Formula, Case, Theory, Remark, Work function of the bare surface [eV]
bare (111)-oriented iridium surface, "ordered monolayer of the phosphonic acid C11H25O4P (R-PO(OH)2 → RPO3H* + ½ H2, R = 11-hydroxyundecyl), packing density 4.49 molecules/nm², 2 per supercell", BEEF-vdW on rev-vdW-DF2 geometries, not checked against measurements, 5.72
bare (111)-oriented aluminum surface, "ordered monolayer of the thiol C6H5F9S (R-SH → RS* + ½ H2, R = 1H,1H,2H,2H-perfluorohexyl), packing density 3.63 molecules/nm², 1 per supercell", r2SCAN+rVV10 on rev-vdW-DF2 geometries, not checked against measurements, 4.17